First-principles data

LaRuSn, (001) surface slab, about 10 Å thick (on the ordered crystal's own axes), with Ce for the outermost La by SG4 -> E_vac − EF 2.8 eV
orthorhombic La2TiIr3Si4 [C222, orthorhombic], As_{Si} (site 2 of 3), 1 in 12 by DFT (PBEsol) -> density of states within about 0.4 eV of the Fermi energy 0.630 states/eV per atom
Hf2PtS3Se3, v_{S}^{0} (site 2 of 3) in a sheet, 27-atom cell, from the pure elements by optB86b-vdW (remark: doubtful: it includes the strain energy of another functional's geometry) -> defect formation enthalpy ΔHf 2.0 eV
orthorhombic Rb2Co2NiS4 [Fmmm, orthorhombic] by hybrid DFT (HSE06) (remark: doubtful: it includes the strain energy of another functional's geometry) -> formation energy -0.9 eV per atom
tetragonal Sr4Mg3Al (110) [P4/mmm, tetragonal], 5.7 Å film by r2SCAN+rVV10 -> E_vac − EF 2.7 eV
tetragonal LuSb2O4Cl [P4/mmm, tetragonal], v_{Cl}^{0}, 32-atom cell, from the pure elements by r2SCAN+D3(BJ) -> defect formation enthalpy ΔHf 3.3 eV
monoclinic Hf2NbTe6 [C2/m, monoclinic] by r2SCAN+D3(BJ) -> a-axis length 17.84 Å, b 3.853 Å, unit cell dimension c 8.297 Å, crystal density 7.480 g cm⁻³, mean nearest-neighbour distance 2.841 Å, conventional-cell β 108.9 deg
rhombohedral MgHfSn2 (11-20) [R-3m, rhombohedral], 8.3 Å film by r2SCAN+SOC (remark: doubtful: it includes the strain energy of another functional's geometry) -> surface energy per unit area 0.9 J/m²
Hf2Fe3Sn [P63/mmc], (10-10) surface, 4.4 Å film by DFT (r2SCAN) -> density of states within about 0.2 eV of the Fermi energy 0.760 states/eV per atom, electron spin polarization in an energy window around EF -35.16 %, largest atomic spin magnetic moment 2.603 μ_B
orthorhombic La3Pt3Ni (100) [Imm2, orthorhombic], 8.1 Å film by DFT (PBEsol) -> density of states within about 0.2 eV of the Fermi energy 0.674 states/eV per atom
orthorhombic V3B2 [Cmcm, orthorhombic] by MACE-MPA-0 (machine-learned potential) (remark: doubtful: it relaxed to a cell whose proportions differ from the given one's by over 8%) -> formation energy -0.4 eV per atom [observed: V3B2 (P4/mbm): formation enthalpy = -303.76 kJ/mol (298 K)]
Ti4AuGaC2 [P-6m2], (11-20) surface, 6.1 Å film by hybrid DFT (HSE06) -> calculated electronic band gap 0.0 eV
La2Rh4AgSn3 [C222], Sb substituting for Sn (8-fold site), 1 in 9 by r2SCAN+SOC (remark: doubtful: it includes the strain energy of another functional's geometry) -> energy of substitution -0.3 eV
Nb2WS6 [C2/m], sheet, 1 layer by r2SCAN+D3(BJ) -> E_vac − EF 5.7 eV
Cr2Cu2SbS6 [C2/m] by DFT (PBEsol) -> formation energy -0.4 eV per atom
AgAlSTe [Cc] by DFT (PBEsol) -> calculated electronic band gap 1.3 eV
4H-SiC [P63mc], Ni substituting for Si (site 2 of 2), 1 in 16 by hybrid DFT (HSE06) -> calculated largest energy gap near the Fermi level 0.516 eV, calculated HOMO-LUMO gap 0.000 eV [observed: undoped SiC (4H, P63mc): band gap = 3.26 eV (indirect)]
tetragonal HfTiNbPd (110) [P4mm, tetragonal], 4.6 Å film by DFT (PBEsol) -> surface energy per unit area 2.0 J/m²
orthorhombic Lu2Te3 (lutetium(III) telluride) [Fddd, orthorhombic], v_{Lu}^{0} (site 2 of 2), 40-atom cell by DFT (PBEsol) -> calculated largest energy gap near the Fermi level 0.314 eV, calculated HOMO-LUMO gap 0.000 eV
tetragonal Ca2Pt7CuP3 [I-4m2, tetragonal], v_{P}^{0} (5-fold site), 26-atom cell by hybrid DFT (HSE06) (remark: doubtful: the cell's symmetry or starting geometry may have kept it from a lower structure) -> density of states within about 0.4 eV of the Fermi energy 0.381 states/eV per atom
tetragonal Ti5Co4Pd [P4/mmm, tetragonal], Zn_{Co} (13-fold site), 1 in 16 by BEEF-vdW -> density of states within about 0.4 eV of the Fermi energy 1.085 states/eV per atom, electron spin polarization in an energy window around EF 19.63 %, largest atomic spin magnetic moment 0.985 μ_B
trigonal MgCrF6 (11-20) [P312, trigonal], 4.8 Å film by hybrid DFT (HSE06) (remark: doubtful: this k-mesh is coarse for a metal) -> EA 7.1 eV
trigonal ordered BeHg0.5Zn0.5Te2 (11-20) [P3m1, trigonal], 10.4 Å film by DFT (r2SCAN) -> calculated lowest direct bandgap 1.718 eV
trigonal NaSrLaBr6 [P3, trigonal], v_{Br}^{0} (next to 8 Br, 2 La, 1 Na and 1 Sr), 27-atom cell by r2SCAN-L -> total spin moment ms of the cell 1 μ_B, largest atomic spin magnetic moment 0.239 μ_B
monoclinic YGaO3 [C2/c, monoclinic], Cl_{O} (site 1 of 3), 1 in 24 by DFT (r2SCAN) -> calculated largest energy gap near the Fermi level 2.322 eV, calculated HOMO-LUMO gap 0.676 eV
CaCo2Si2N [I4/mmm] by DFT (PBEsol) -> formation energy -0.8 eV per atom
monoclinic Al3B2P4As [Cm, monoclinic], Si_{Al} (next to 1 As and 3 P), 1 in 21 by DFT (r2SCAN) -> a-axis length 12.19 Å, b 3.587 Å, unit cell dimension c 8.897 Å, avg. dopant–NN distance (4 neighbors) 2.294 Å, change in average atomic volume -0.443 %
Nb3S4 [P63/m], F substituting for S (6-fold site), 1 in 16 by DFT (r2SCAN) -> energy of substitution -0.7 eV
URuB4 [Cmmm], (010) surface, 14.0 Å film by DFT (r2SCAN) -> E_vac − EF 3.1 eV
tetragonal SrPtCuAs2 (100) [P4/nmm, tetragonal], 4.3 Å film by DFT (r2SCAN) -> calculated electronic band gap 0.0 eV
WOF3, Ta_{W} in a sheet, 1 in 4 by DFT (r2SCAN) -> E_vac − EF 5.6 eV
orthorhombic HfTiBi (001) [Pnma, orthorhombic], 9.1 Å film by DFT (PBEsol) -> E_vac − EF 4.1 eV